DFT results

r2SCAN+rVV10 run on HF-treated bixbyite In2O3(111) (bare before treatment, 5.1 HF/nm² adsorbed), surface unit cell of 1.78 nm² (remark: a rebuilt layer, which a real surface needn't reach; from a provisional projection) finished: initial-state average ICOHP of the back bonds to In left unbroken, for surface O that gains 1 added H neighbors = -4.20 eV, mean ICOHP of the intact O–In back bonds after modification, for surface O bonded to 1 added H = -2.96 eV